First-principles data

At the r²SCAN+rVV10 level, an unsupported (001) nanosheet comprising 6 cationic layers of t-Hf₀.₅Zr₀.₅O₂ (P42/nmc) (clean film at a biaxial strain of -1.5%, Hf planes alternating with Zr planes, indexed to a 3.6 × 3.6 × 5.2 Å bulk cell) (remark: not checked against measurements) shows a bulk stress σ_xx at the same strain (x along the 4.99 Å in-plane cell edge, tension positive) of -9.58 GPa, a σ_yy of the identically strained bulk (in-plane y ⊥ 4.99 Å lattice vector, tensile > 0) of -9.56 GPa, a magnitude of σ_xy in the identically strained bulk (x along the 4.99 Å cell edge, y in-plane) of 0.04 GPa, a surface stress along the 4.99 Å cell edge (tensile positive) of 2.97 N/m, a surface stress f_⊥ (perpendicular to the 4.99 Å cell edge, positive for tension) of 3.04 N/m and an absolute in-plane shear surface stress parallel to the 4.99 Å cell edge of 5.94 N/m.